DFT results

(110) Sc2RhPd surface (P4/mmm, no. 123), 11.3-Å-thick slab
functional: PBEsol
specific surface energy: 1.49 J m-2

Ta2MoVS8 (Pmm2, no. 25)
functional: BEEF-vdW
D(E) averaged from about 0.4 eV below to about 0.4 eV above E_F: 0.421 states/eV per atom
spin polarization P close to the Fermi level: -12.82 %
highest spin magnetic moment among all atomic sites: 1.162 μB

ScTiPt (P-62m, no. 189)
functional: PBEsol+DMFT
maximum dynamically screened moment of a d shell in the paramagnetic state: 0.186 μB
instantaneous d-shell moment (maximum over sites): 1.651 μB
quasiparticle mass enhancement: 1.142

(100) PdAuAg surface (C2, no. 5), 9.2-Å-thick slab
functional: PET-MAD-S 1.6 (machine-learned potential)
specific surface energy: 1.08 J m-2